{"formula": "monoclinic hafnium dioxide", "case": "W_Hf-Sn_Hf complex, net charge +2 e", "xc": "r2SCAN meta-GGA", "net Bader charge of one oxygen atom located 1.1 Å from the centre of the defect [e]": -1.21, "net Bader charge of one oxygen atom located 1.5 Å from the centre of the defect [e]": -1.21, "net Bader charge of one oxygen atom located 2.4 Å from the centre of the defect [e]": -1.15, "net Bader charge of one oxygen atom located 2.5 Å from the centre of the defect [e]": -1.32, "average Bader charge of 2 O atoms 2.8 Å from the defect center [e]": -1.33, "Bader charge of one O atom 3.0 Å from the defect center (lower value of the 2 types at that distance) [e]": -1.29}
{"formula": "monoclinic zirconium oxide", "case": "Ga_Zr-Cl_O complex, net charge 0, at the O lattice position having 3 Zr atoms 2.05 to 2.16 Å away", "xc": "r2SCAN meta-GGA", "net Bader charge of one oxygen atom located 5.0 Å from the centre of the defect [e]": -1.36, "net Bader charge of one oxygen atom located 5.2 Å from the centre of the defect [e]": -1.35, "net Bader charge of one oxygen atom located 5.3 Å from the centre of the defect [e]": -1.31, "net Bader charge of one oxygen atom located 5.4 Å from the centre of the defect [e]": -1.34}